compound & case & theory & effective coordination number (ECN) of Al & d_mean(Al), bond length [Å] & effective coordination number (ECN) of Hf & d_mean(Hf), bond length [Å] & effective coordination number (ECN) of O & d_mean(O), bond length [Å] \\
\hline
antipolar o-HfO2 (Pbca) with 6.25% Al cation substitution compensated by 1.56% vacancies on the O sublattice & epitaxial constraint: polar phase (001), biaxial strain +1%, orientation of lowest energy for this phase, 1 SQS, Hf30Al2O63 & r2SCAN+rVV10 & 5.4 & 1.956 & 6.7 & 2.133 & 3.4 & 2.119 \\